| Crystal | Symmetry | System | Functional | Electronic DOS in a window of about ±0.2 eV centered on the Fermi energy [states/eV per atom] |
|---|---|---|---|---|
| 1T-TiTe2 | P-3m1 | on the lattice of TaTe2 | r²SCAN+SOC | 0.446 |